DFT results

oxygen at the coincidence interface of iridium (111) with silicon-terminated 3C-SiC(111), solute coverage 1 atom per 0.77 nm², 4:3 coincidence cell, 30° rotation, SiC strained 1.9% and 1.9% by PBEsol (remark: the same calculation in r2SCAN missed its lab check; an idealized interface, with no sites tried inside the SiC; the conductor would break within itself first; includes a transfer of charge that parted faces wouldn't have) -> Rice-Wang change in work of separation per solute atom, solute on the SiC fracture surface (negative if embrittling) -3.40 eV
aqueous species TiF₅(H₂O)⁻, octahedral coordination, spin singlet by ωB97M-V/SMD//B3LYP-D4 with no outer waters -> E_HOMO -12.261 eV, energy of the lowest unoccupied molecular orbital (which may be diffuse) 0.364 eV, solvation energy ΔE_solv in implicit solvent -274.8 kJ/mol, dipole moment relative to the centre of mass 6.73 D
gas-phase DEA reaction RuH₂(PF₃)₄ + e⁻ → RuH(PF₃)₄ + H⁻ by ωB97M-V//ωB97X-D3(BJ) (remark: not checked against measurements) -> thermodynamic threshold (T = 0 K) 2.50 eV
the aqueous cleavage of the Si-Si bond of Si(OH)3-SiH3 (a cluster model of silicon) by water, 4 further explicit waters, in pure water, associative path by LC-ωPBE-D3(BJ)/SMD//B3LYP-D4 (remark: this method missed its lab check; the change with temperature is unreliable) -> base-10 logarithm of the per-bond Eyring rate (s⁻¹) in neat water at 80 °C -4.4, base-10 logarithm of the per-bond Eyring rate (s⁻¹) in neat water at 160 °C -3.0
amorphous InGaZnO4, In atom (with a share of the trapped electrons; neighbours O at 2.19, 2.30, 2.37 and 2.56 Å; nearest metal Zn at 2.87 Å; 2.26 Å from the defect) at an O vacancy holding one H (charge -1; as H on metal; the missing O was bonded to 2 In and 2 Zn; nearest metals Zn at 1.6 Å, Zn at 2.2 Å, In at 2.3 Å, In at 2.6 Å and Zn at 3.1 Å) by r2SCAN (remark: not checked against measurements; a learned potential made the glass; it may ionize in a larger cell; metals trap two of the electrons, and in HSE06 such forms are almost never as stable as charge +1; includes a lasting rearrangement of the glass; without the cell's charged background, about 0.2 eV higher per unit of positive charge; with the core hole its sign may differ) -> initial-state indium 1s core-electron binding energy minus its mean value in the film without defects 0.18 eV, initial-state In 1s core-level binding energy shift relative to the same atom in the defect-free structure -0.27 eV
amorphous HfO₂ film surface with an areal OH density of 6.7/nm², HfCl4 adsorbed on a full inhibitor layer of iodoethane (bound by EtI → C2H5* + I*; 1.7 per nm²), simulation cell cross-section 1.19 nm² by optB88-vdW//r²SCAN+rVV10 (remark: not checked against measurements; includes a rearrangement of the surface; one patch of a glass that a learned potential made) -> adsorption energy for molecular (undissociated) adsorption, negative if favorable -1.65 eV
model 2 of the a-SiO₂/a-InGaZnO₄ interface with a nearby oxygen vacancy, 1.8 Å into the amorphous SiO2 from interface 1, total charge 0, reaction: Si-Si + H2O → Si-OH + H-Si by HISS (remark: one path at one site in one model; the bonds that change differ from those named; may include a change elsewhere in the stack; more than one step, with one saddle converged; not checked against measurements) -> transition-state energy relative to the isolated neutral site and gas-phase H₂O 0.20 eV
clean TiN (100) facet, reaction MoO2Cl2 → MoO2Cl* + Cl* at a full inhibitor layer of CF3COOH (bound by CF3COOH → C2O2F3* + ½ H2; 5.6 per nm²), simulation cell cross-section 1.78 nm² by r²SCAN+rVV10 (remark: its electronic state is in doubt) -> q_Bader of the reacting Ti atom at the transition state 2.04 e, q_Bader of the reacting Mo atom at the transition state 2.38 e, q_Bader of the reacting Cl atom at the transition state -0.57 e
splitting of chemisorbed SiH₂F into adsorbed SiH₂ and a fluorine adatom on Si-terminated NiSi₂(111) by harmonic transition-state theory on rev-vdW-DF2 (remark: this method missed its lab check on barriers) -> 200 °C forward rate constant, log10(k/s⁻¹) 3.8, 300 °C forward rate constant, log10(k/s⁻¹) 5.3, 400 °C forward rate constant, log10(k/s⁻¹) 6.3, log10(k_rev/s⁻¹) at 300 °C, per site at unit coverages 4.6
unfunctionalized Cu₂O(111), ordered monolayer of the phosphonic acid C12H11O3P (R-PO(OH)2 → RPO3H* + H*, R = biphenyl-4-yl, H* on a surface anion), molecules packed at 4.84 per nm², 3 to a cell by r²SCAN+rVV10 on rev-vdW-DF2 geometries (remark: this kind of calculation missed its lab check; such changes were mostly too negative; a non-stoichiometric surface may be more stable; not every molecule is bonded to the surface; protons moved, so the layer isn't quite the equation's product; includes a rearrangement of the surface) -> WF shift vs. uncoated substrate (flat-band vacuum-level step) -1.51 eV
InP (F-43m) with a substitutional germanium concentration of 1.2×10²¹ cm⁻³ (6.25% of the phosphorus sublattice), ordered neutral dopants, r2SCAN+rVV10 lattice parameters of the pristine host, spin-orbit coupling neglected by r2SCAN (remark: not checked against measurements) -> number of mobile holes per impurity atom 1
reaction Hf(N(CH3)2)3(NH2)* → Hf(N(CH3)2)3* + NH2* on Hf/N-terminated HfN(100) by harmonic transition-state theory on optB88-vdW//rev-vdW-DF2 (remark: the same calculation in rev-vdW-DF2 missed its lab check on barriers; the program warned about an electronic state) -> log10(k_rev/s⁻¹) at 300 °C, per site at unit coverages 10.0
gaseous Ru(Me-amd), name: (N,N'-dimethylacetamidinato)ruthenium by r²SCAN-D4//ωB97X-D3(BJ) (remark: a ground state's spin is unsure) -> electronic spin-state splitting E_doublet − E_quartet 0.03 eV
gas-phase reaction AlCl2F → AlClF + Cl by a collision-limit estimate on ωB97M-V//PBE0-D3(BJ) with Lindemann falloff (remark: not checked against measurements) -> log₁₀ k_ub (s⁻¹), upper bound at T = 300 °C and p(N₂) = 100 Pa -30.7
dissociation of Al(N(CH₃)₂)2(Me-amd)* into Al(N(CH₃)₂)(Me-amd)* and N(CH₃)₂* on Al/Ir-terminated IrAl(110), Me-amd: N,N'-dimethylacetamidinate by harmonic transition-state theory on RPBE//rev-vdW-DF2 -> 200 °C forward rate constant, log10(k/s⁻¹) 7.3, 300 °C forward rate constant, log10(k/s⁻¹) 8.8, 400 °C forward rate constant, log10(k/s⁻¹) 9.8, log10(k_rev/s⁻¹) at 300 °C, per site at unit coverages 0.4, log10 of the reactive sticking coefficient at 300 °C -11.9
amorphous Ga-Zn mixed oxide with a molar Ga-to-Zn ratio of 5:1, O atom (bonded to 2 Ga and 1 Zn; to 1 Ga and 2 Zn without the defect; 2.45 Å from the defect) at interstitial H (charge -1; as H on metal; nearest metals Zn at 1.7 Å, Ga at 1.7 Å, Zn at 3.1 Å, Ga at 3.2 Å and Zn at 3.2 Å) by r2SCAN (remark: such values missed their lab check; a learned potential made the glass; usually not the lowest form at this charge; includes a lasting rearrangement of the glass) -> ¹⁷O QCC (C_Q) 4.75 MHz, electric field gradient asymmetry parameter 0.77